Calculated properties

compound & symmetry & theory & G-modulus [GPa] & Young modulus [GPa] \\
\hline
SrPtSb & P-6m2 & r2SCAN meta-GGA & 27 & 72 \\